Computed values

At the DFT-HSE06 level, a (001)-oriented surface of H-type lanthanum pyrosilicate (O-terminated, with LaO3 beneath, from the bulk band edges) shows an ionization energy of 7.4 eV. At the DFT-HSE06 level, Cu on Zn's site in CuZn2AlS4 (I-42m) shows a transition level above valence band (0/-1) of 0.68 eV and a transition level below conduction band (0/-1) of 2.40 eV. At the DFT-HSE06 level, a (10-1)-oriented surface of Rb2AgAsS4 (P-1) (Ag-terminated, with Rb2S2 beneath, from the bulk band edges) shows an electron affinity of 2.6 eV. According to DFT-HSE06, a carbon–carbon defect pair (C_O–C_O) in quartz (silicon(IV) oxide) (P3221) (remark: the host may rearrange around C_O–C_O(+2)) has a binding energy (positive if they attract) (C_O(0) + C_O(+2) → C_O–C_O(+2)) of 4.92 eV.